{"compound": "trigonal PbGaIO6", "space_group": "P312, No. 149", "method": "TASK", "hole mass (harmonic mean over directions) [m_e]": 0.679}
{"compound": "orthorhombic Bi2CdSr2", "space_group": "Cmc2_1, No. 36", "method": "r2SCAN meta-GGA", "hole mass (harmonic mean over directions) [m_e]": 0.665}
{"compound": "rhombohedral HgZrS2", "space_group": "R-3m, No. 166", "method": "LAK", "hole mass (harmonic mean over directions) [m_e]": 0.993}
{"compound": "monoclinic Y2NBr3", "space_group": "C2/m, No. 12", "method": "GGA-PBEsol", "hole mass (harmonic mean over directions) [m_e]": 2.801, "shear modulus (Hill average) [GPa]": 11.74, "Young's modulus (Hill average) [GPa]": 28.86, "highest zone-centre vibration of the computed cell [cm⁻¹]": 586.0, "Poisson's ratio (Hill average)": 0.229, "longitudinal speed of sound in a polycrystal [km/s]": 2.699}
{"compound": "tetragonal CdBe4S5", "space_group": "I-4m2, No. 119", "method": "r2SCAN meta-GGA", "remark": "doubtful", "hole mass (harmonic mean over directions) [m_e]": 0.664}
{"compound": "trigonal ZnLiCsTe2", "space_group": "P3m1, No. 156", "method": "r2SCAN meta-GGA", "hole mass (harmonic mean over directions) [m_e]": 0.495}
{"compound": "orthorhombic Cu2Na4PSb", "space_group": "Amm2, No. 38", "method": "r2SCAN meta-GGA", "hole mass (harmonic mean over directions) [m_e]": 0.568}
{"compound": "monoclinic GaCdCuS3", "space_group": "Cm, No. 8", "method": "GGA-PBEsol", "remark": "doubtful: the gap is so narrow that the bands may be inverted", "hole mass (harmonic mean over directions) [m_e]": 0.206}
{"compound": "monoclinic BaTeF6", "space_group": "C2/m, No. 12", "method": "GGA-PBEsol", "remark": "doubtful", "hole mass (harmonic mean over directions) [m_e]": 0.982}
{"compound": "rhombohedral Bi2CdK2Rb2", "space_group": "R-3m, No. 166", "method": "r2SCAN meta-GGA", "hole mass (harmonic mean over directions) [m_e]": 1.293}
{"compound": "hexagonal TlY2RbTe4", "space_group": "P-6m2, No. 187", "method": "SCAN+rVV10", "hole mass (harmonic mean over directions) [m_e]": 0.537}
{"compound": "orthorhombic GaYTe2", "space_group": "Amm2, No. 38", "method": "r2SCAN meta-GGA", "hole mass (harmonic mean over directions) [m_e]": 0.117, "shear modulus (Hill average) [GPa]": 36.08, "Young's modulus (Hill average) [GPa]": 88.69, "Poisson's ratio (Hill average)": 0.229, "longitudinal speed of sound in a polycrystal [km/s]": 4.005, "transverse speed of sound in a polycrystal [km/s]": 2.375}